Computed values

the reaction IrCl(CO)3* → IrCl(CO)2* + CO* on Si-terminated IrSi(011) (axes b < a < c) precovered with 3.8 N(CH3)2 per nm², 1.57 nm² cell
functional: rev-vdW-DF2
remark: this method missed its lab check on clean surfaces' barriers; the saddle has no imaginary mode on a rigid slab; it binds differently on the clean surface
transition-state energy relative to that on the clean surface, both referenced to the gas phase: 0.61 eV

SiH$_4$* → SiH$_3$* + H* on Mo(110) precovered with 2.7 N(CH$_3$)$_2$/nm², surface cell area 1.12 nm²
functional: rev-vdW-DF2
remark: this method missed its lab check on clean surfaces' barriers; the clean surface's value is doubtful
transition-state energy relative to that on the clean surface, both referenced to the gas phase: -0.07 eV

reaction Rh(C2H4)2(acac)* → Rh(C2H4)(acac)* + C2H4* on Rh(111) precovered with 11.4 Al per nm², 1.57 nm² cell, acac: acetylacetonate
functional: r2SCAN+rVV10//rev-vdW-DF2
remark: the same calculation in rev-vdW-DF2 missed its lab check on clean surfaces' barriers; the layer has a lower arrangement that the search missed; the barrier may be far too high, as the path may not begin at the reactant's lowest pose; the surface itself rearranges; the energy of spin polarization is rev-vdW-DF2's; the search may have missed a lower arrangement of the layer; the slab's lower magnetic state isn't used; the clean surface's value is doubtful; it binds differently on the clean surface
transition-state energy relative to that on the clean surface, both referenced to the gas phase: -1.40 eV

the reaction Al(CH3)2Cl* → Al(CH3)Cl* + CH3* on Al-terminated RuAl(100) precovered with 2.5 (EtCp) per nm², 1.61 nm² cell
functional: optB88-vdW//rev-vdW-DF2
remark: the same calculation in rev-vdW-DF2 missed its lab check on clean surfaces' barriers; the barrier may be too high, as the path starts above the reactants' lowest state; the saddle has no imaginary mode on a rigid slab; the layer rearranges into a higher form than its reference, and a lower one may exist; the search may have missed a lower arrangement of the layer; the clean surface's cell may differ in width
transition-state energy relative to that on the clean surface, both referenced to the gas phase: 0.93 eV

Ru(acac)3* ⟶ Ru(CH$_3$C(O)CHC(CH$_2$)O)(acac)2* + H* over Ru(10$\bar{1}$5) at a precoverage of 5.9 Al nm⁻², 1.69 nm² cell, acac: acetylacetonate
functional: RPBE//rev-vdW-DF2
remark: it binds differently on the clean surface
transition-state energy relative to that on the clean surface, both referenced to the gas phase: 1.24 eV

SiH$_2$I$_2$* → SiH$_2$I* + I* on Co-precovered, Si-terminated CoSi$_2$(111) (5.4 Co/nm²), surface cell area 1.12 nm²
functional: optB88-vdW//rev-vdW-DF2
remark: the same calculation in rev-vdW-DF2 missed its lab check on clean surfaces' barriers; the saddle has no imaginary mode on a rigid slab; the barrier may be too low, as DFT didn't follow the whole path; an earlier saddle may be higher; it binds differently on the clean surface
transition-state energy relative to that on the clean surface, both referenced to the gas phase: -2.56 eV

reaction SiH3CH3* → CH3* + SiH3* on Ru/Si-terminated CsCl-type RuSi(110) precovered with 13.4 O per nm², surface cell area 0.97 nm²
functional: optB88-vdW//rev-vdW-DF2
remark: the same calculation in rev-vdW-DF2 missed its lab check on clean surfaces' barriers; the layer has a lower arrangement that the search missed; the surface itself rearranges; counts from the reactant's rearranged layer; the top may be too high, as its layer is in a higher form than the reactant's; may include a further rebuilding of the surface; it binds differently on the clean surface
transition-state energy relative to that on the clean surface, both referenced to the gas phase: 3.61 eV

the reaction H2* + O* → OH* + H* on Si-terminated Mo3Si(110) precovered with 14.8 Si per nm², 1.35 nm² cell
functional: RPBE//rev-vdW-DF2
remark: the layer has a lower arrangement that the search missed; the barrier may be too high, as the path starts above the reactants' lowest state; the surface itself rearranges; a lower path, on which other bonds change too, may exist; it binds differently on the clean surface
transition-state energy relative to that on the clean surface, both referenced to the gas phase: 0.81 eV

reaction Ti(CH3)Cl3* → Ti(CH3)Cl2* + Cl* on Al-terminated γ-TiAl(110) precovered with 17.5 Al per nm², surface cell area 1.37 nm²
functional: optB88-vdW//rev-vdW-DF2
remark: the same calculation in rev-vdW-DF2 missed its lab check on clean surfaces' barriers; DFT didn't follow the whole path; it binds differently on the clean surface
transition-state energy relative to that on the clean surface, both referenced to the gas phase: 1.39 eV

surface step IrF$_6$* + B* → IrF$_5$* + BF* on an Ir(111) slab carrying 21.3 preadsorbed B atoms per nm², surface cell area 1.03 nm²
functional: rev-vdW-DF2
remark: this method missed its lab check on clean surfaces' barriers; the surface itself rearranges; the search may have missed a lower arrangement of the layer; the clean surface's value is doubtful; the barrier may be too low, as DFT didn't follow the whole path; only an estimate, as no saddle converged; it binds differently on the clean surface
transition-state energy relative to that on the clean surface, both referenced to the gas phase: -1.50 eV

reaction Ni(CH2CHCH2)(Cp)* → Ni(CH2CHCH)(Cp)* + H* on Ni/Si-terminated NiSi(111) precovered with 5.2 Cl per nm², surface cell area 1.16 nm²
functional: rev-vdW-DF2
remark: this method missed its lab check on clean surfaces' barriers; the layer rearranges into a higher form than its reference, and a lower one may exist; the search may have missed a lower arrangement of the layer; the barrier may be too low, as DFT didn't follow the whole path; it binds differently on the clean surface
transition-state energy relative to that on the clean surface, both referenced to the gas phase: 0.67 eV

the reaction Si2H6* + Cl* → SiH3SiH2* + HCl* on Si-terminated tetragonal WSi2(112) precovered with 8.0 Cl per nm², 1.24 nm² cell
functional: rev-vdW-DF2
remark: this method missed its lab check on clean surfaces' barriers; the layer has a lower arrangement that the search missed; the barrier may be too high, as the path starts above the reactants' lowest state; the surface itself rearranges; the layer rearranges into a higher form than its reference, and a lower one may exist; may include a further rebuilding of the surface
transition-state energy relative to that on the clean surface, both referenced to the gas phase: 1.63 eV

the reaction CoH(PF3)4* → Co(PF3)4* + H* on Co/Si-terminated CoSi(100) precovered with 5.1 P per nm², 1.56 nm² cell
functional: r2SCAN+rVV10//rev-vdW-DF2
remark: the same calculation in rev-vdW-DF2 missed its lab check on clean surfaces' barriers; the slab's lower magnetic state isn't used; it binds differently on the clean surface; the clean surface's cell may differ in width; the clean surface's value is doubtful
transition-state energy relative to that on the clean surface, both referenced to the gas phase: 0.98 eV

the reaction RhCl3* → RhCl2* + Cl* on Si-terminated MnP-type RhSi(011) (axes b < a < c) precovered with 7.6 Cl per nm², 1.58 nm² cell
functional: RPBE//rev-vdW-DF2
remark: the layer rearranges into a higher form than its reference, and a lower one may exist
transition-state energy relative to that on the clean surface, both referenced to the gas phase: 3.36 eV

reaction SiH$_2$I$_2$* → SiH$_2$I* + I* on Si-terminated PtSi(011) (axes b < a < c) precovered with 15.8 Si per nm², surface cell area 1.58 nm²
functional: optB88-vdW//rev-vdW-DF2
remark: the same calculation in rev-vdW-DF2 missed its lab check on clean surfaces' barriers; the search may have missed a lower arrangement of the layer; it binds differently on the clean surface
transition-state energy relative to that on the clean surface, both referenced to the gas phase: 0.08 eV

reaction SiH4* → SiH3* + H* on Si-terminated tetragonal MoSi2(112) precovered with 3.6 (Cp) per nm², surface cell area 1.65 nm²
functional: RPBE//rev-vdW-DF2
remark: the barrier may be too high, as the path starts above the reactants' lowest state; the layer rearranges into a higher form than its reference, and a lower one may exist; the search may have missed a lower arrangement of the layer; the clean surface's cell may differ in width; it binds differently on the clean surface
transition-state energy relative to that on the clean surface, both referenced to the gas phase: 0.90 eV